First-principles data

Zn(C2H5)2 adsorbed on Mo(110) precovered with 10.7 F per nm², 1.12 nm² cell
functional: rev-vdW-DF2
remark: the layer rearranges into a higher form than its reference, and a lower one may exist; an adsorbed state may be short-lived; the layer has a lower arrangement that the search missed
smallest bond length between Zn of the adsorbate and Mo of the surface: 2.63 angstrom
smallest bond length between C of the adsorbate and Mo of the surface: 2.57 angstrom
r_max(Zn–C), adsorbate-internal bonds: 2.05 angstrom
d(C–C) in the adsorbate: 1.53 angstrom